First-principles data

Crystal, Symmetry, Case, Method, Remark, Result
HfZr₂TiN₄, "Pmm2, no. 25", -, DFT-PBE, -, maximum first-shell bond length around titanium 2.217 Å
ScGaN₂, "R-3m, no. 166", -1.5% uniaxial deformation along [11-20], DFT (LDA), doubtful, conduction-band effective mass 0.49 m_0